DFT results

Al2 B1 C3 Ga1 (space group P63/mmc, No. 194) by r2SCAN+rVV10 → ΔE_f -0.04 eV atom⁻¹